Simulation summary

Ca₂AuZn₃ [R3̄m] | PBEsol | elastic constant C33: 111.8 GPa | elastic constant C44: 31.18 GPa | Drude plasma energy (mean over directions): 5.987 eV | Drude plasma energy (in the basal plane): 6.070 eV | Drude plasma energy (along c): 5.816 eV | resistivity times mean free path, ρλ (mean over directions): 10.73 10⁻¹⁶ Ω m²
ScLaRu₂Sn₂ [P4mm] | PBEsol | elastic constant C33: 96.09 GPa | elastic constant C44: 6.50 GPa | Drude plasma energy (mean over directions): 2.703 eV | Drude plasma energy (in the basal plane): 2.898 eV | Drude plasma energy (along c): 2.262 eV | resistivity times mean free path, ρλ (mean over directions): 21.90 10⁻¹⁶ Ω m²
Sr₄P₂HBr [R3̄m] | PBEsol | elastic constant C33: 29.19 GPa | elastic constant C44: 21.63 GPa | Poisson's ratio (Hill average): 0.235 | longitudinal speed of sound in a polycrystal: 3.807 km/s | transverse speed of sound in a polycrystal: 2.239 km/s | elastic Debye temperature: 243.5 K
TaNi₄Al₅ [P4/mmm] | PBEsol | elastic constant C33: 219.9 GPa | elastic constant C44: 127.0 GPa | Poisson's ratio (Hill average): 0.283 | longitudinal speed of sound in a polycrystal: 6.309 km/s | transverse speed of sound in a polycrystal: 3.472 km/s | elastic Debye temperature: 494.8 K
LaAgMgGa₄ [P4/mmm] | PBEsol | elastic constant C33: 146.2 GPa | elastic constant C44: 37.86 GPa | Poisson's ratio (Hill average): 0.260 | longitudinal speed of sound in a polycrystal: 4.311 km/s | transverse speed of sound in a polycrystal: 2.455 km/s | elastic Debye temperature: 296.0 K
ordered In₀.₅Al₀.₅Zn [P4/mmm] | BEEF-vdW | elastic constant C33: 73.00 GPa | elastic constant C44: 2.37 GPa | Poisson's ratio (Hill average): 0.446
YPdCdGe₂ [I4̄m2] | HSE06 | elastic constant C33: 162.0 GPa | elastic constant C44: 54.44 GPa | Poisson's ratio (Hill average): 0.297 | longitudinal speed of sound in a polycrystal: 4.539 km/s | transverse speed of sound in a polycrystal: 2.438 km/s | elastic Debye temperature: 301.5 K
TiCu2Al3 [P4/mmm] | PBEsol | elastic constant C33: 159.9 GPa | elastic constant C44: 101.3 GPa | Drude plasma energy (mean over directions): 4.693 eV | Drude plasma energy (in the basal plane): 4.650 eV | Drude plasma energy (along c): 4.777 eV | resistivity times mean free path, ρλ (mean over directions): 12.32 10⁻¹⁶ Ω m²